NaLa2RuO6 (P21/c), (10-2) surface
functional: r²SCAN
surface energy: 1.1 J/m2

Ti4N3(201) surface (C2/m)
functional: r²SCAN
work function: 3.4 eV